According to TASK, MgZnS2 (space group Pmc21) (-1.2% uniaxial strain along [010]) has an average electron effective mass of 0.30 m_0. At the TASK level, trigonal HfSn₂SSe₅ (space group P3m1) shows an average electron effective mass of 0.43 m_0. At the DFT (LDA) level, tetragonal MgPb₄SSe₄ (space group I4/m) shows an average electron effective mass of 0.20 m_0. At the DFT (PBEsol) level, orthorhombic Y₃NbO₇ (space group Cmcm) ((001) biaxial strain, ε∥ = +2.4%, ε⊥ = 0) (remark: doubtful) shows an average electron effective mass of 1.42 m_0. At the OFR2 level, monoclinic CsAuTeSe₂ (space group C2/c) shows an average electron effective mass of 0.33 m_0. According to DFT (PBEsol), trigonal Pb₅HgS₃Te₃ (space group P3m1) (remark: doubtful: the gap is so narrow that the bands may be inverted) has an average electron effective mass of 0.27 m_0. According to DFT (PBEsol), Li3AsO4 (space group P-43n) (-3% biaxial strain in the (001) plane) has an average electron effective mass of 0.59 m_0. According to DFT (r2SCAN), rhombohedral Ag₃TeSe₃Br (space group R3m) has an average electron effective mass of 0.20 m_0. At the DFT (PBEsol) level, monoclinic HgZn₄S₂Te₃ (space group Cm) (ε_biax = -2.25% in the (001) plane) shows an average electron effective mass of 0.08 m_0. At the BLYP+D3 level, tetragonal Na₂MgGeS₄ (space group I-42m) shows an average electron effective mass of 0.61 m_0. At the rev-vdW-DF2 level, ScSeF (space group Pmmn) shows an average electron effective mass of 3.47 m_0. According to r²SCAN+D3(BJ), triclinic PN₂F₅ (space group P1) (remark: doubtful) has an average electron effective mass of 2.89 m_0. At the DFT (PBEsol) level, orthorhombic Li₂InNiF₈ (space group Cmmm) (remark: doubtful) shows an average electron effective mass of 3.02 m_0. At the DFT (r2SCAN) level, triclinic C₁₄H₂₆NiO₆ (space group P-1) (remark: doubtful) shows an average electron effective mass of 5.66 m_0. According to optB88-vdW, triclinic CH₈N₄O₄S (space group P-1) (remark: doubtful) has an average electron effective mass of 7.16 m_0. According to DFT (LDA), rhombohedral Li₇NbO₆ (space group R3) (ε_biax = -1% in the (11-20) plane) (remark: doubtful: the differences between the cells may be largely numerical noise or rounding) has an average electron effective mass of 2.41 m_0. At the DFT (PBEsol) level, tetragonal ordered Si₀.₁₂₅Ge₀.₈₇₅ (space group P-4m2) (under an applied pressure of 1.5 GPa) (remark: doubtful: the gap is so narrow that the bands may be inverted) shows an average electron effective mass of 0.11 m_0. At the DFT (LDA) level, monoclinic C₇H₄Br₂O (space group P2₁/m) (ε_biax = +1.5% in the (010) plane) shows an average electron effective mass of 4.50 m_0. At the DFT (LDA) level, K2SCl4I2 (space group I4/mmm) shows an average electron effective mass of 0.21 m_0. At the DFT (r2SCAN) level, t-ZrO₂ ([100]–[001] shear strain: +1.5%) shows an average electron effective mass of 0.83 m_0. At the DFT (LDA) level, rhombohedral KBiSeTe (space group R3m) shows an average electron effective mass of 0.14 m_0. At the rVV10 level, 2H-MoTe2 (space group P63/mmc) (+1.5% biaxial strain in the (11-20) plane) (remark: doubtful) shows an average electron effective mass of 0.58 m_0. According to BLYP, rhombohedral CsKInBi (space group R3m) (under an applied pressure of 0.5 GPa) has an average electron effective mass of 0.53 m_0. According to v2-sregTM, cubic Rb₃AsS₄ (space group I-43m) (remark: doubtful) has an average electron effective mass of 0.52 m_0.